Calculated properties

We ran a mean-field microkinetic model on RPBE//rev-vdW-DF2 (worse than guessing on published processes) on thermal ALD MoSi2 from MoCl4 + Si2H6 (in that order) on Mo/Si-terminated tetragonal MoSi2(110) (doses: 10 Pa for 2 s then 100 Pa for 10 s, with 5 s purges) (remark: this model missed its lab check; a dose's limit may be the assumed depth at some temperatures) and found that its low-temperature edge of the ALD window for temperatures scanned from 50 to 400 °C is 150 °C and its maximum ALD window temperature in a 50–400 °C scan is 400 °C.

When thermal ALD of Cu on Cu(111) from [Cu(iPr-amd)]2, then H2 (doses: 10 Pa for 2 s then 100 Pa for 10 s, with 5 s purges, iPr-amd: N,N'-diisopropylacetamidinate) is calculated with a mean-field microkinetic model on r2SCAN+rVV10//rev-vdW-DF2 (worse than guessing on published processes) (remark: this model missed its lab check; the precursor already loosens a ligand as it lands; the model has no sink for the precursor's carbon, so any that stays limits growth), the low-temperature edge of the ALD window for temperatures scanned from 50 to 400 °C is 50 °C.

When thermal ALD of Rh on Rh(111) from Rh(C2H4)2(acac), then O3, then H2 (doses: 10 Pa for 2 s then 100 Pa for 10 s then 100 Pa for 10 s, with 5 s purges, acac: acetylacetonate) is calculated with a mean-field microkinetic model on rev-vdW-DF2 (worse than guessing on published processes) (remark: this model missed its lab check; depends on steps whose barriers are unknown; the model has no sink for the precursor's carbon, so any that stays limits growth; the precursor may go on decomposing, so the real window may end far lower; the film may be impure), the low-temperature edge of the ALD window for temperatures scanned from 50 to 400 °C is 50 °C.

We ran a mean-field microkinetic model on r2SCAN+rVV10//rev-vdW-DF2 (worse than guessing on published processes) on thermal ALD of Mo on Mo(111) from Mo(PhEt)2, then O2, then H2 (doses: 10 Pa for 2 s then 100 Pa for 10 s then 100 Pa for 10 s, with 5 s purges, PhEt: ethylbenzene) (remark: this model missed its lab check; the precursor already loosens a ligand as it lands; the model has no sink for the precursor's carbon, so any that stays limits growth; saturation is unsure, as dense layers rebuild the surface; near this end, growth that counts as self-limited may still rise with the dose) and found that its low-temperature edge of the ALD window for temperatures scanned from 50 to 400 °C is 375 °C.

When thermal ALD of Ni on Ni(111) from Ni(Me-amd)2, then O3 (doses: 10 Pa for 2 s then 100 Pa for 10 s, with 5 s purges, Me-amd: N,N'-dimethylacetamidinate) is calculated with a mean-field microkinetic model on rev-vdW-DF2 (worse than guessing on published processes) (remark: this model missed its lab check; the growth of metal is probably false, as such processes give oxides; may miss an oxide, with no Hubbard U; the model has no sink for the precursor's carbon, so any that stays limits growth; saturation is unsure, as dense layers rebuild the surface; rests on which adsorbates are assumed to crowd each other; the precursor may go on decomposing, so the real window may end far lower; the film may be impure), the low-temperature edge of the ALD window for temperatures scanned from 50 to 400 °C is 150 °C.

When Ir-on-Ir(100) thermal ALD with the Ir(C2H4)2(acac) half-cycle followed by the N2H4 half-cycle (doses: 10 Pa for 2 s then 100 Pa for 10 s, with 5 s purges, acac: acetylacetonate) is calculated with a mean-field microkinetic model on r2SCAN+rVV10//rev-vdW-DF2 (worse than guessing on published processes) (remark: this model missed its lab check; the precursor already loosens a ligand as it lands; the model has no sink for the precursor's carbon, so any that stays limits growth; saturation is unsure, as dense layers rebuild the surface), the low-temperature edge of the ALD window for temperatures scanned from 50 to 400 °C is 350 °C.